DFT results

CCSD(T)//PBE0-D3(BJ) gives the gas-phase reaction AlH2(OH) → AlH2 + OH (remark: not checked against measurements) a DH_298 (bond dissociation enthalpy) of 543.6 kJ mol⁻¹. transition-state theory on rev-vdW-DF2//r²SCAN+rVV10 gives the reaction MoCl5 → MoCl4* + Cl* at a full inhibitor layer of aniline (bound by aniline → C6H6N* + ½ H2; 4.3 per nm²) on bare NiAl(110) (0.92 nm² cell, gas at 10 Pa) (remark: not checked against measurements; from a constrained structure, not a true saddle; the adsorbed precursor is ionized, so this holds only at about one per cell; the inhibitors move aside, over an unknown barrier; the product can fall back, so it assumes a further step that takes 1 s; the top may be a constrained point on the way into the layer; with estimated vibrations) a log10(r_net / s⁻¹) per site at 250 °C, competing reactions neglected of -16.7, a log10(r_net / s⁻¹) per site at 400 °C, competing reactions neglected of -13.1 and a log10(r_net / s⁻¹) per site at 550 °C, competing reactions neglected of -11.8. rev-vdW-DF2 predicts that the reaction CH2CCC* → CH2C* + C2* on Ni/Si-terminated NiSi(111) (remark: this method missed its lab check; the surface itself rearranges; the barrier may be far too high, as the path may not begin at the reactant's lowest pose) has an activation energy from the adsorbed reactant of 2.04 eV. LAK on r²SCAN geometries predicts that 1.3×10²¹ cm⁻³ Bi-doped SiC (polytype 4H, P63mc, C-site dopant fraction 2.78%) (periodic array of neutral dopants, site beside 4 Si (hexagonal), at the undoped r2SCAN lattice, site symmetry 3m, no spin-orbit coupling) (remark: not checked against measurements; another form is close in energy, and other methods may prefer it; its carriers are neither clearly free nor bound; the valence band edge is ill-defined) has a calculated mean energy of the second-lowest minority-spin impurity band in the gap (above the valence band edge) of 0.74 eV, a calculated bottom of the second-lowest minority-spin impurity band in the gap (above the valence band edge) of 0.37 eV, a calculated top of the second-lowest minority-spin impurity band in the gap (above the valence band edge) of 1.03 eV, a filling of the second-lowest minority-spin impurity band in the gap of 100 %, a share on Bi of the second-lowest minority-spin impurity band in the gap of 32 % and a proportion of the second-lowest in-gap impurity band localised on the neighbours of Bi (minority spin) of 15 %. r2SCAN gives V_O in TiN(001)/a-ZrO₂/TiN(001) with 5.2 additional O/nm² (7.3 Å from the electrode's outer plane at interface 2, in the amorphous ZrO2, at a site bonded to 3 Zr, 8.6×10¹³ per cm²) (remark: one site in one model; the defect moves or rebonds away from this site; includes another atom's leaving its site; only metastable here; includes a wider rearrangement of the stack; a lone defect's would differ; not checked against measurements) a formation energy with E_F at the electrode Fermi level, relative to O₂ molecules of 2.94 eV, an energy to scavenge this O into the electrode by exchange with an inner N, which moves towards or into the interface (ΔE < 0 favourable) of 2.74 eV, an O scavenging energy with this site's O substituting at an already empty N site in the electrode (negative = energy gain) of -1.80 eV and an E(O moved to nearer interface) − E(O at this site) of 1.31 eV. LAK with a full core hole on r²SCAN geometries gives an O atom (neighbours Zn at 2.08 Å (which has 4 O), In at 2.09 Å (6 O), In at 2.11 Å (5 O), In at 2.21 Å (6 O)) in amorphous In-Ga-Zn oxide (In:Ga:Zn = 4:1:1) (defect-free, quenched sample 3, 1 eV broadening, energy scale calibrated to ZnO's measured peak) (remark: not checked against measurements; a learned potential made the glass) an O K-edge absorption cross section at the 1st of 3 peaks of 1.25 Mb, a peak absorption cross section at the oxygen K edge (2nd peak out of 3) of 0.62 Mb and an oxygen K-edge X-ray absorption cross section at peak 3 of 3 of 0.74 Mb. r2SCAN predicts that germanium (Fd3̄m, cubic) (under a constant hydrostatic pressure of 4 GPa, in tension along [111], other stresses relaxed, stress and strain counted from the hydrostatic state) has an interatomic distance for the most elongated Ge–Ge neighbor pair under 12.5% tensile strain of 2.643 Å, an interatomic distance for the most elongated Ge–Ge neighbor pair under 15% tensile strain of 2.700 Å, an interatomic distance for the most elongated Ge–Ge neighbor pair under 17.5% tensile strain of 2.756 Å, an interatomic distance for the most elongated Ge–Ge neighbor pair under 20% tensile strain of 2.820 Å, an interatomic distance for the most elongated Ge–Ge neighbor pair under 22.5% tensile strain of 2.887 Å and an interatomic distance for the most elongated Ge–Ge neighbor pair under 25% tensile strain of 2.949 Å. rev-vdW-DF2 with HSE06 band edges predicts that interstitial Li (Liᵢ) in alpha-alumina (R3̄c, rhombohedral) (with the pure elements as reservoirs) (remark: a lower state may be missing; not checked against measurements) has a defect formation energy at mid-gap of 0.16 eV and a lowest-formation-energy charge state at midgap of 1 e. HSE06 ΔSCF on r²SCAN+rVV10 geometries predicts that an O atom (bonded to C and Hf; accepting an H bond from O; one of 4 alike) of intact adsorbed Hf(OMe)4 on Si(100)-(2×1), with one OH and one H on each dimer, and every OH on the same side of the row (coverage 0.85 per nm²) (remark: not checked against measurements) has a binding-energy shift ΔE_b of the O 1s photoemission peak, with O attached to C and Hf in gaseous hafnium(IV) methoxide as the reference of -0.94 eV. r²SCAN-D4//ωB97X-D3(BJ) gives the reaction VO(OH)(g) → VO(g) + OH(g) (remark: not checked against measurements) a bond dissociation energy D_0 of 4.25 eV. HSE06 on r²SCAN geometries gives an O atom (bonded to 4 In; 2.58 Å from the defect) at an O vacancy (charge +2; the missing O was bonded to 4 In; nearest metals In at 2.0 Å, In at 2.3 Å, In at 2.4 Å, In at 2.4 Å and Ga at 3.3 Å) in amorphous 3:1:2 indium-gallium-zinc oxide (remark: such values missed their lab check; a learned potential made the glass; includes a lasting rearrangement of the glass) a ¹⁷O quadrupole coupling constant (C_Q) of -3.00 MHz. r²SCAN with HSE06 band edges predicts that Au on the Zn site (Au_Zn) in zinc-blende ZnSe (F4̄3m, cubic) (remark: a further charge may be stable; this method missed its lab check) has a maximum stable charge state, q_max of 0.00 e and a lowest stable charge state of -1 e. rev-vdW-DF2//r²SCAN+rVV10 predicts that the reaction O-[C3H9Si]* + Ru(EtCp)2 → O-Ru(EtCp)* + [C3H9Si]EtCp (Ru(EtCp)2 = bis(ethylcyclopentadienyl)ruthenium) at a full inhibitor layer of (dimethylamino)trimethylsilane (bound by SiMe3(NMe2) + H* → SiC3H9* + C2H7N; 2.8 per nm²) on Cu2O(100) with 5.6 bridging OH per nm² (a model of copper's native oxide) (1.43 nm² cell) (remark: not checked against measurements; from a constrained structure, not a true saddle) has a TS energy relative to separated reactants of 5.14 eV and an activation energy from the adsorbed state of 5.77 eV. RPBE//rev-vdW-DF2 predicts that atomic Cl adsorbed on N-terminated ε-TaN(10-11) (remark: the same calculation in rev-vdW-DF2 missed its lab check) has a binding energy to the surface (negative if bound) of -4.26 eV and a ΔE_form (ref. HCl(g) and H₂(g)) of -2.06 eV. r2SCAN gives GeLuRu (Pnma, orthorhombic) (r2SCAN structure, axes b < a < c) an areal ballistic conductance for transport normal to the (001) plane of 0.494 ×10¹⁵ S/m², an areal ballistic conductance for transport normal to the (100) plane of 0.341 ×10¹⁵ S/m², an areal ballistic conductance for transport normal to the (010) plane of 0.635 ×10¹⁵ S/m², an areal ballistic conductance for transport normal to the (110) plane of 0.571 ×10¹⁵ S/m², an areal ballistic conductance for transport normal to the (101) plane of 0.434 ×10¹⁵ S/m² and an areal ballistic conductance for transport normal to the (011) plane of 0.616 ×10¹⁵ S/m². ωB97M-V//ωB97X-D3(BJ) gives gaseous RuCp(CO)2 (name: dicarbonyl(cyclopentadienyl)ruthenium) a Ru 4d contribution to the hole orbital after ionisation without geometry relaxation of 44 %, a C 2p contribution to the hole orbital after ionisation without geometry relaxation of 39 %, a Ru 5s contribution to the hole orbital after ionisation without geometry relaxation of 7 %, an O 2p contribution to the hole orbital after ionisation without geometry relaxation of 6 % and an RMS radius of the orbital vacated by vertical ionization of 1.9 Å. ωB97M-V//PBE0-D3(BJ) predicts that gaseous HfF2 has a ground-state multiplicity of 1. r²SCAN on r²SCAN+rVV10 geometries predicts that a surface Hf atom (bonded to 3 O and 4 F, and to N of the adsorbate; 2.7 Å below the adsorbate-free surface's top heavy atom) beside intact adsorbed aniline on amorphous HfO₂ with 6.7 F atoms/nm² (coverage 0.84 per nm²) (remark: one small patch, and a learned potential made the glass; the surface is metastable, as it has a lower form) has a ground-state QTAIM charge of Hf of 2.70 e and a QTAIM charge of Hf in the presence of the core hole, including the hole's charge of 2.85 e. ωB97X-D3(BJ) gives gaseous Pt(CO)2(OH2)⁻ (doublet, in loosely held pieces, anion of: aquadicarbonylplatinum) an E_ZPE of 1.040 eV, a min. harmonic vib. freq. of 22 cm^-1 and a highest normal-mode frequency (harmonic) of 3874 cm^-1. rev-vdW-DF2 gives C₂H₄ adsorbed on the Si-terminated NiSi₂(111) surface a ΔZPE of adsorption of 0.06 eV, a total net Bader charge summed over the adsorbate atoms of -1.13 e, a ΔΦ upon adsorption (1 adsorbate per 1.15 nm²) of -0.26 eV and a largest harmonic frequency of the adsorbed species of 2990 cm^-1. r²SCAN+rVV10 gives isolated Ga atom on substrate-free 1H-WSe₂ single layer with a through-thickness Se divacancy, one Se atom missing from each face at the same lateral site (where it lands) (remark: this method missed its lab check) a magnitude of z relative to the sheet midplane of 2.66 Å. ωB97M-V//ωB97X-D3(BJ) predicts that the gas-phase dissociative electron attachment e⁻ + GeMe3(NEtMe) → GeMe3 + NEtMe⁻ (remark: not checked against measurements) has a 0 K thermochemical limit for the reaction of 2.62 eV. r2SCAN predicts that ZrO₂ in the monoclinic P21/c phase, La substituting on 3.12% of cation sites and F on 1.56% of anion sites (stress-free, one quasi-random Zr31LaO63F cell) (remark: not checked against measurements) has an average high-frequency dielectric constant ε_∞ of 4.80. PBEsol on HSE06 geometries predicts that N on C's site next to interstitial F in 4H-SiC (P63mc) (4H polytype, charge +1, spin 1/2, on the quasi-cubic site of C, about Cs symmetry, nucleus: N with 3 Si at 1.79 to 1.91 Å and 1 F at 1.95 Å, part of the defect and with the most spin) (remark: this charge is never the stable one) has an isotropic hyperfine parameter A_iso of ¹⁴N of 20.4 MHz, a nitrogen-14 anisotropic hyperfine parameter (A∥ − a)/2 of 25.8 MHz, a quadrupolar coupling constant C_Q for nitrogen-14 of 1.37 MHz and a N↑ − N↓ in the atom's Voronoi cell of 0.477 electrons. LAK on r²SCAN geometries predicts that an O atom (bonded to 3 In at 2.11 to 2.19 Å) in amorphous In-Ga-Zn oxide (In:Ga:Zn = 5:1:3) (defect-free, quenched sample 3) (remark: such values missed their lab check; a learned potential made the glass; the sign means little, as η is near 1) has a ¹⁷O quadrupole coupling constant (C_Q) of 2.79 MHz. HSE06 on r²SCAN+rVV10 geometries gives polar orthorhombic (Pca21) Hf0.5Zr0.5O2 ((111) film at +1% biaxial strain, one quasi-random Hf16Zr16O64 cell, uniform polarization reversal with the polar and spacer layers swapping roles) (remark: not checked against measurements; may be too low, as this method's own top may lie elsewhere; another path to the same state is lower) a ferroelectric switching energy barrier of 46.8 meV per formula unit. ωB97X-D3(BJ) gives gaseous Hf(OSiH2OSiH2OH)CpCl2 an electric dipole moment of 2.69 D. r2SCAN predicts that an O atom (bonded to 1 In, 1 Ga and 2 Zn; 2.44 Å from the defect) at an O vacancy (charge +2; the missing O was bonded to 1 In, 1 Ga and 2 Zn; nearest metals Zn at 2.4 Å, In at 2.4 Å, Zn at 2.6 Å, Ga at 2.8 Å and Ga at 3.6 Å) in amorphous 1:1:2 indium-gallium-zinc oxide (remark: not checked against measurements; a learned potential made the glass; includes a lasting rearrangement of the glass; without the cell's charged background, about 0.2 eV higher per unit of positive charge; with the core hole its sign may differ) has an initial-state O 1s core-level binding energy shift relative to the O average in the defect-free film of 0.42 eV and an initial-state O 1s core-level binding energy shift relative to the same atom in the defect-free structure of 0.68 eV. r²SCAN+rVV10 gives a full inhibitor layer of ethanol (bound by EtOH → C2H5O* + H*, opening a bond of the surface) on methyl-functionalized amorphous SiO₂ (model of SiOCH) with 2.8 Si-CH₃/nm² and 1.4 OH/nm² (1.45 nm² cell, 3.4 molecules per nm²) (remark: one patch of a glass that a learned potential made; sensitive to the site; the slab may have a lower form; this layer may not form) a maximum opening diameter after the weakest-bound molecule is lost of 4.1 Å, a fraction of the surface shadowed by the molecules' van der Waals spheres of 0.60, a D_max of the openings in the layer of 4.0 Å and a mean z_top of the molecules above the surface of 2.4 Å. r²SCAN with semicore states gives a Zn atom (bonded to 4 O at 1.91 to 1.99 Å) in amorphous InGaZnO4 (cooled at 270 K/ps) (defect-free, quenched sample 2) (remark: such values missed their lab check; a learned potential made the glass) a ⁶⁷Zn quadrupolar coupling constant C_Q of 24.6 MHz. RPBE//rev-vdW-DF2 gives the surface reaction WHOCl₃(ads) + H(ads) → WOCl₃(ads) + H₂(ads) on W(110) (remark: this method puts whole depositions too far uphill) a reaction energy for separately adsorbed reactants and products of 0.11 eV. harmonic transition-state theory on r²SCAN+rVV10//rev-vdW-DF2 gives the reaction cyclo[CH2CH2CH2CHCH]* → cyclo[CH2CH2CHCHCH]* + H* on Al/Rh-terminated RhAl(110) (remark: the same calculation in rev-vdW-DF2 missed its lab check on barriers) a log₁₀ of the forward rate constant k_f (s⁻¹) at 200 °C of 5.9, a log₁₀ of the forward rate constant k_f (s⁻¹) at 300 °C of 7.2, a log₁₀ of the forward rate constant k_f (s⁻¹) at 400 °C of 8.2, a log10 of the backward rate constant in site⁻¹ s⁻¹ at 300 °C and unit coverages of 6.8 and a log₁₀ of the surface reaction probability per collision from the gas phase at 300 °C of 0.0.